| Crystal | Symmetry | Functional | Monochromatic cell efficiency η at 450 nm [%] | Fill factor under 450 nm laser illumination [%] | Zero-bias spectral responsivity (SR) at a laser wavelength of 450 nm [mA/W] | Open-circuit voltage (V_OC) at a laser wavelength of 450 nm [V] |
|---|---|---|---|---|---|---|
| O8Pb5Sn | P2/m, no. 10 | a photovoltaic cell's simulation (drift-diffusion, with HSE06's gap and AMSET on r²SCAN's bands) | 36.8 | 85 | 341 | 1.27 |